First-principles data

## BaNiCu2 (No. 166)
BLYP results
density of states within about 0.2 eV of the Fermi energy: 0.572 states/eV per atom
mean carrier speed at the Fermi energy: 4.534 10⁵ m/s

## ZrTaSi (P4/nmm)
DFT-HSE06 results
remark: doubtful
density of states within about 0.2 eV of the Fermi energy: 0.302 states/eV per atom

## V, thin (0001)-oriented layer, ca. 11 Å thick, outermost vanadium exchanged for niobium
DFT-PBEsol results
density of states within about 0.2 eV of the Fermi energy: 1.569 states/eV per atom

## Hg2CuTi-type Mn2CoGe (110) surface, film thickness 8.0 Å
DFT-PBEsol results
remark: doubtful
density of states within about 0.2 eV of the Fermi energy: 0.842 states/eV per atom
maximum local spin moment: 3.126 Bohr magnetons

## TiNi4Al5 (No. 123)
DFT-PBEsol results
density of states within about 0.2 eV of the Fermi energy: 0.492 states/eV per atom

## HfTaAu (No. 129)
r2SCAN+SOC results
density of states within about 0.2 eV of the Fermi energy: 0.751 states/eV per atom

## Ru3PtGa4 (10-10) surface (No. 166), film thickness 6.1 Å
r2SCAN+D3(BJ) results
density of states within about 0.2 eV of the Fermi energy: 0.717 states/eV per atom

## La5NS4 (No. 166)
HISS results
density of states within about 0.2 eV of the Fermi energy: 0.328 states/eV per atom

## AuAg4Al (No. 65)
WC results
density of states within about 0.2 eV of the Fermi energy: 0.270 states/eV per atom

## TiAlV2C4 (010) surface (No. 12), film thickness 5.9 Å
DFT (LDA) results
density of states within about 0.2 eV of the Fermi energy: 0.413 states/eV per atom

## HgSnBi2 (Fm-3m), (110) surface, 10.8 Å film
r2SCAN+SOC results
remark: doubtful
density of states within about 0.2 eV of the Fermi energy: 0.420 states/eV per atom

## LaC8 (No. 191)
HISS+SOC results
density of states within about 0.2 eV of the Fermi energy: 0.147 states/eV per atom